Calculated properties

| crystal | case | theory | remark | result |
|---|---|---|---|---|
| ferroelectric orthorhombic hafnia | hafnium vacancy next to hydrogen in an interstitial position (V<sub>Hf</sub>–H<sub>i</sub>), in its lowest form at each charge | hybrid DFT (HSE06) | not checked against measurements | hydrostatic strain-induced shift in formation energy for charge state q = -1 at ΔV/V = -1.5%, with E<sub>F</sub> at the valence band maximum 94 meV; hydrostatic strain-induced shift in formation energy for charge state q = -1 at ΔV/V = +1.5%, with E<sub>F</sub> at the valence band maximum -104 meV; ΔE<sub>form</sub> (-2% biaxial strain, (001) plane, q = -1, E<sub>F</sub> at VBM) -104 meV; ΔE<sub>form</sub> (+2% biaxial strain, (001) plane, q = -1, E<sub>F</sub> at VBM) -76 meV; strain-induced shift in formation energy for charge state q = -1 with E<sub>F</sub> at the valence band maximum, uniaxial stress along [100], ε = -1% -70 meV; strain-induced shift in formation energy for charge state q = -1 with E<sub>F</sub> at the valence band maximum, uniaxial stress along [100], ε = +1% 56 meV |
| 3C-silicon carbide | boron replacing carbon next to hydrogen in an interstitial position (B<sub>C</sub>–H<sub>i</sub>), in its lowest form at each charge | hybrid DFT (HSE06) | not checked against measurements | hydrostatic strain-induced shift in formation energy for charge state q = +1 at ΔV/V = -1.5%, with E<sub>F</sub> at the valence band maximum 133 meV; hydrostatic strain-induced shift in formation energy for charge state q = +1 at ΔV/V = +1.5%, with E<sub>F</sub> at the valence band maximum -131 meV |
| silicon | vanadium in an interstitial position, in its lowest form at each charge | hybrid DFT (HSE06) | the spin is unsure; a doubtful electronic state | hydrostatic strain-induced shift in formation energy for charge state q = +1 at ΔV/V = -1.5%, with E<sub>F</sub> at the valence band maximum 69 meV; hydrostatic strain-induced shift in formation energy for charge state q = +1 at ΔV/V = +1.5%, with E<sub>F</sub> at the valence band maximum -66 meV; ΔE<sub>form</sub> (-2% biaxial strain, (001) plane, q = +1, E<sub>F</sub> at VBM) 196 meV; ΔE<sub>form</sub> (+2% biaxial strain, (001) plane, q = +1, E<sub>F</sub> at VBM) 46 meV; strain-induced shift in formation energy for charge state q = +1 with E<sub>F</sub> at the valence band maximum, uniaxial stress along [110], ε = -1% 98 meV; strain-induced shift in formation energy for charge state q = +1 with E<sub>F</sub> at the valence band maximum, uniaxial stress along [110], ε = +1% 14 meV |
| α-aluminum oxide | copper replacing aluminum (Cu<sub>Al</sub>), in its lowest form at each charge | hybrid DFT (HSE06) | not checked against measurements | hydrostatic strain-induced shift in formation energy for charge state q = -2 at ΔV/V = -1.5%, with E<sub>F</sub> at the valence band maximum 228 meV; hydrostatic strain-induced shift in formation energy for charge state q = -2 at ΔV/V = +1.5%, with E<sub>F</sub> at the valence band maximum -229 meV; ΔE<sub>form</sub> (-2% biaxial strain, (001) plane, q = -2, E<sub>F</sub> at VBM) 409 meV; ΔE<sub>form</sub> (+2% biaxial strain, (001) plane, q = -2, E<sub>F</sub> at VBM) -854 meV; E<sub>form</sub>(ε = -1%) − E<sub>form</sub>(ε = 0), uniaxial σ ∥ [100], q = -2, E<sub>F</sub> = E<sub>V</sub>, lowest-energy orientation 68 meV; E<sub>form</sub>(ε = +1%) − E<sub>form</sub>(ε = 0), uniaxial σ ∥ [100], q = -2, E<sub>F</sub> = E<sub>V</sub>, lowest-energy orientation -154 meV |
| gallium(III) nitride | rhenium replacing gallium (Re<sub>Ga</sub>), in its lowest form at each charge | hybrid DFT (HSE06) | not checked against measurements | hydrostatic strain-induced shift in formation energy for charge state q = +2 at ΔV/V = -1.5%, with E<sub>F</sub> at the valence band maximum 102 meV; hydrostatic strain-induced shift in formation energy for charge state q = +2 at ΔV/V = +1.5%, with E<sub>F</sub> at the valence band maximum -98 meV; ΔE<sub>form</sub> (-2% biaxial strain, (001) plane, q = +2, E<sub>F</sub> at VBM) 379 meV; ΔE<sub>form</sub> (+2% biaxial strain, (001) plane, q = +2, E<sub>F</sub> at VBM) -100 meV; E<sub>form</sub>(ε = -1%) − E<sub>form</sub>(ε = 0), uniaxial σ ∥ [100], q = +2, E<sub>F</sub> = E<sub>V</sub>, lowest-energy orientation 138 meV; E<sub>form</sub>(ε = +1%) − E<sub>form</sub>(ε = 0), uniaxial σ ∥ [100], q = +2, E<sub>F</sub> = E<sub>V</sub>, lowest-energy orientation 8 meV |